Calculated properties

According to RPBE//r2SCAN+rVV10, the ligand transfer F* + SiBr4 → Br* + SiFBr3, which hands Br to a top Al atom (originally bonded to 6 F) on α-AlF3(01-12) at the hexacoordinated surface site (lateral cell area of 1.92 nm²) (remark: not checked against measurements) has an adsorption energy before reaction (negative if bound) of 0.94 eV, a ΔEr from isolated reactants to desorbed products of 0.02 eV, a ΔE_rxn (separated reactants → adsorbed products, before desorption) of 0.61 eV and an E_des(product) of -0.59 eV. At the r2SCAN+rVV10 level, the ligand transfer F* + AlCl(CH3)2 → Cl* + AlF(CH3)2, which hands Cl to a top In atom (originally bonded to 6 F; already with 2 Cl in place of as many F) on InF3(01-12) (1.17 nm² cell) (remark: not checked against measurements) shows an adsorption energy before reaction (negative if bound) of -2.38 eV. At the r2SCAN+rVV10 level, the reaction O-Co(C5H5)* + H2S → O-Co(SH)* + CpH (co-reactant's ligand exchange; following O-H* + CoCp2 → O-Co(C5H5)* + CpH; the grafted Co is bonded to one O and one OH of the surface) on α-cristobalite SiO2(101) with single silanols (one OH per surface Si) at 4.9 per nm² (1.63 nm² slab cell) (remark: not checked against measurements; its electronic state is in doubt; the reference surface isn't in its lowest form) shows an adsorption energy before reaction (negative if bound) of -1.05 eV, a reaction energy after desorption of the gaseous product, relative to the separated reactants of 0.18 eV, an energy of reaction from isolated reactants to isolated products, at the best site identified of 0.04 eV and a ΔE_rxn from the separated reactants to the adsorbed products, prior to desorption of -0.87 eV. According to HSE06-D3(BJ)//r2SCAN+rVV10, the reaction PH2C(CH3)3(g) → PHC(CH3)3* + H* (dissociative adsorption; PHC(CH3)3 goes to the Ge rest atom and H to the Ge adatom) at an adatom and the nearest rest atom (bare Ge and bare Ge) on 2×2 adatom structure of clean Ge(111) (1.66 nm² slab cell) (remark: not checked against measurements) has an adsorption energy before reaction (negative if bound) of -1.08 eV and an E_rxn (product vs. separated reactants) of -1.30 eV. At the HSE06-D3(BJ)//r2SCAN+rVV10 level, the reaction NH2N(CH3)2(g) → NH2* + N(CH3)2* (dissociative adsorption; NH2 goes to the N rest atom and N(CH3)2 to the Al adatom) at an adatom and the nearest rest atom (bare Al and bare N) on clean AlN(000-1)-(2×2) with Al adatoms (1.00 nm² slab cell) (remark: not checked against measurements) shows an adsorption energy before reaction (negative if bound) of -2.55 eV. According to RPBE//r2SCAN+rVV10, the etch step NF3(g) → 2 F (each on 1 Hf) + NF (on 1 O), with the surface's Hf-O parted (NF3 breaking its N-F bond) on bare a-HfO2 slab (lateral cell area of 1.19 nm²) (remark: not checked against measurements; one patch of a glass that a learned potential made) has an adsorption energy before reaction (negative if bound) of 0.15 eV and a product energy with respect to the separated reactants of -4.00 eV. According to rev-vdW-DF2//r2SCAN+rVV10, the etch step *Sn + *OH + HF(g) → *Sn-F + H2O(g) (HF turning OH into H2O) on hydroxylated rutile SnO2(110), with 4.7 terminal OH and 4.7 bridging OH per nm² (1.29 nm² cell) (remark: not checked against measurements; sensitive to the slab's thickness) has a reactant adsorption energy (negative if bound) of -0.64 eV, a relative energy of the separated products (separated reactants = 0) of -0.18 eV and an energy of reaction for the most favourable site examined, with reactants and products at infinite separation of -0.18 eV. According to rev-vdW-DF2//r2SCAN+rVV10, the ligand transfer F* + AlCl(CH3)2 → Cl* + AlF(CH3)2, which hands Cl to a top La atom (originally bonded to 9 F; already with 2 Cl in place of as many F) on LaF3(0001) (1.33 nm² cell) (remark: not checked against measurements) has an adsorption energy before reaction (negative if bound) of -1.58 eV, a ΔEr from isolated reactants to desorbed products of -0.31 eV, a ΔE_rxn (separated reactants → adsorbed products, before desorption) of -1.97 eV and an E_des(product) of 1.66 eV. According to HSE06-D3(BJ)//r2SCAN+rVV10, the reaction O-H* + InMe3 → O-InMe2* + CH4 (first ligand exchange) on OH/H-terminated Si0.5Ge0.5(100), OH on the dimer Si and H on the dimer Ge, alternating sides along the row (1.22 nm² slab cell) (remark: not checked against measurements; one random arrangement of the alloy) has an adsorption energy before reaction (negative if bound) of -1.07 eV, a reaction energy after desorption of the gaseous product, relative to the separated reactants of -1.57 eV, a ΔE_rxn from the separated reactants to the adsorbed products, prior to desorption of -1.65 eV and an energy required to desorb the gaseous product of 0.08 eV. According to r2SCAN+rVV10, the reaction O-H* + W(NtBu)2(NMe2)2 → O-W(NtBu)2(NMe2)* + HNMe2 (first ligand exchange) on a-InGaZnO4 slab with a surface OH concentration of 6.9 per nm² (periodic cell with a 1.16 nm² cross section) (remark: not checked against measurements; one patch of a glass that a learned potential made) has a reactant adsorption energy (negative if bound) of -1.51 eV, a ΔE from infinitely separated reactants to infinitely separated products of -1.35 eV, an energy of reaction ΔEr at the most favourable site studied (reactants and products both separated) of -1.71 eV, an energy of the adsorbed products relative to the separated reactants, prior to desorption of -1.90 eV and a ΔE_des (gaseous product) of 0.54 eV. According to r2SCAN+rVV10, the etch step SF6(g) → 2 F (each on 2 Sr) + SF4 (on 1 Sr), where the SF4 is held only through its F, with no bond from its S to the surface (SF6 breaking its S-F bond) on clean SrO-terminated (001) surface of tetragonal SrTiO3 (lateral cell area of 1.21 nm²) (remark: not checked against measurements) has an adsorption energy before reaction (negative if bound) of -0.27 eV and a product energy with respect to the separated reactants of -0.73 eV. According to r2SCAN+rVV10, the etch step (*N)2(*NH)SiCl + H2O(g) → (*N)(*NH)SiCl(OH) + *NH (H2O breaking the Si-N back bond (to *N)) on β-Si3N4(0001) with 6.0 Cl and 6.0 NH per nm² (1.50 nm² cell) (remark: not checked against measurements) has a reactant adsorption energy (negative if bound) of -0.17 eV, an energy of reaction (infinitely separated reactants to product) of 0.44 eV and an E(product) − E(separated reactants) at the best site found of 0.32 eV. According to RPBE//r2SCAN+rVV10, the reaction AsH3(g) → AsH2* + H* (dissociative adsorption; AsH2 goes to the Ga adatom and H to the N rest atom) at an adatom and the nearest rest atom (bare Ga and bare N) on clean GaN(000-1)-(2×2) with Ga adatoms (1.05 nm² slab cell) (remark: not checked against measurements) has an adsorption energy before reaction (negative if bound) of -0.29 eV and an E_rxn (product vs. separated reactants) of -2.94 eV. According to rev-vdW-DF2//r2SCAN+rVV10, the etch step Cl2(g) → Cl (on 1 In and 1 O) + Cl (on 2 In), with the surface's In-O parted (Cl2 breaking its Cl-Cl bond) on pristine bixbyite In2O3(111) (periodic slab with a lateral area of 1.78 nm²) (remark: not checked against measurements) has a reactant adsorption energy (negative if bound) of -0.58 eV, an energy of reaction (infinitely separated reactants to product) of -1.15 eV and an E_product,min − E_reactants for the same dissociation, product bonding not necessarily as written of -1.73 eV. According to HSE06-D3(BJ)//r2SCAN+rVV10 with a ωB97M-V cluster correction, the etch step (*Si)SiCl3 + Br(g) → *Si• + SiBrCl3(g) (Br• breaking the last Si-Si back bond; once the site has reacted with 2 Cl2) on Si(100)-(2×1), with one Cl on each dimer atom (1.18 nm² cell) (remark: not checked against measurements; includes the strain of a crowded layer; without the halogen atom's spin-orbit coupling) has an adsorption energy before reaction (negative if bound) of -0.22 eV. According to r2SCAN+rVV10, the ligand transfer F* + SiCl2(CH3)2 → Cl* + SiFCl(CH3)2, which hands Cl to a top Sc atom (originally bonded to 6 F) on ScF3(100) at its sixfold site (1.62 nm² cell) (remark: not checked against measurements) has an adsorption energy before reaction (negative if bound) of -0.98 eV. According to HSE06-D3(BJ)//r2SCAN+rVV10, the reaction O-H* + HfCl4 → O-HfCl3* + HCl (first ligand exchange) on chlorinated α-Al2O3(0001), with 5.1 terminal Cl and 5.1 bridging OH per nm² (1.37 nm² cell) (remark: not checked against measurements) has a reactant adsorption energy (negative if bound) of -0.49 eV, a ΔE from infinitely separated reactants to infinitely separated products of 1.14 eV, an energy of reaction ΔEr at the most favourable site studied (reactants and products both separated) of 0.68 eV and an energy of the adsorbed products relative to the separated reactants, prior to desorption of 1.37 eV. According to RPBE//r2SCAN+rVV10, the reaction AsH3(g) → AsH2* + H* (dissociative adsorption; AsH2 goes to the Al atom and H to the Sb atom) at two bonded surface atoms (bare Al and bare Sb) on AlSb(110) clean surface (1.61 nm² slab cell) (remark: not checked against measurements) has an adsorption energy before reaction (negative if bound) of -0.22 eV, an E_rxn (product vs. separated reactants) of 0.15 eV and an E(product, best site found) − E(separated reactants) of -0.24 eV. At the r2SCAN+rVV10 level, the etch step CHF3(g) → CHF2 (on 1 As) + F (on 1 Ga) (CHF3 breaking its C-F bond) on bare GaAs(110) (1.35 nm² cell) (remark: not checked against measurements) shows a reactant adsorption energy (negative if bound) of -0.29 eV and an energy of reaction (infinitely separated reactants to product) of -0.68 eV.